| crystal | symmetry | system | method | remark | result |
|---|---|---|---|---|---|
| the gas-phase reaction AlMe2(NHtBu) → AlMe2(NH2) + Me2C=CH2 | - | - | ωB97M-V//PBE0-D3(BJ) | not checked against measurements | ΔH‡ (298 K), one step 297.5 kJ mol⁻¹; one-step activation free energy at 298 K and 1 bar 296 kJ mol⁻¹; one-step activation free energy at 500 K and 1 bar 295 kJ mol⁻¹; one-step activation free energy at 700 K and 1 bar 294 kJ mol⁻¹ |
| Li-Al compound LiAl | Fd-3m, cubic | atomic site-swapping disorder, S_LRO = 0.00, versus 1 for the ordered crystal and 0 for random site occupancy | PBEsol | a cell changed shape, which a film might not allow | mass density 1.73 g/cm^3; (V − V_perfect)/V_perfect at equal number of lattice sites (uncertainty ≥ 0.5 pp) 2.2 % |
| the reaction NH3* + O* → NH2* + OH* on Co(0001) | - | - | harmonic transition-state theory on rev-vdW-DF2 | this method missed its lab check on barriers | log10 of the reverse reaction rate per site in s⁻¹ at unit coverages and 300 °C 7.6 |
| [Ti(C7H5O2)(OH)3(H2O)2]⁰(aq) | - | octahedral, singlet, ligand bound by 1 carboxyl O; ligand, in any protonation state: benzoate | B3LYP-D4/C-PCM with 12 explicit outer waters | - | average Ti–O(carboxyl) bond length 2.091 Å; mean Ti–O(hydroxo) distance 1.836 Å; mean titanium–oxygen distance for inner-sphere water ligands 2.202 Å; number of H-bonds donated to outer-shell waters 6; H-bond count with outer waters (solute as acceptor) 5 |
| YAG (Y3Al5O12) | Ia-3d | W on Al's site, on the 16a site with 6 O neighbours at a mean 1.92 Å | r2SCAN with HSE06 band edges | spin-orbit coupling matters here, and is left out; less sure for a partly filled d or f shell; the host's gap may be too narrow | (2+/+) charge transition level above the VBM 3.43 eV; (2+/+) charge transition level below the CBM 2.82 eV; (+/0) charge transition level above the VBM 4.35 eV; (+/0) charge transition level below the CBM 1.91 eV |
| vanadium silicide VSi2 | P6222, hexagonal | 0.2 at% Si above stoichiometry | PBEsol + dilute-defect thermodynamics | the same calculation in r2SCAN missed its lab check on diffusion in compounds; a lower path may exist | c-axis effective activation energy for diffusion mediated by V vacancies at 300 °C, E_f + Em 4.88 eV; Q_eff ∥ c (300 °C, Si antisite-vacancy pair, formation + migration) 4.46 eV |
| monoclinic P21/c ZrO2 with 12.5% cation-site Ga doping and 3.12% of O sites vacant for charge compensation | - | zero pressure, one Zr28Ga4O62 SQS | r2SCAN | not checked against measurements; the polar phase is strongly distorted | ΔE vs. Pca2_1 -16.5 meV per formula unit |
| amorphous HfO2 on amorphous SiO2 (model 2) | - | Si atom (bonded to 4 O at 1.59 to 1.61 Å; 6.1 Å into the amorphous SiO2 from the interface) in a stack | HSE06 ΔSCF | atoms' shifts narrowly missed their lab check; one small model of the interface; the frozen core made Si's shifts 12% too large in test molecules | Si 2p binding energy shift relative to the average inside the amorphous SiO2 -0.03 eV |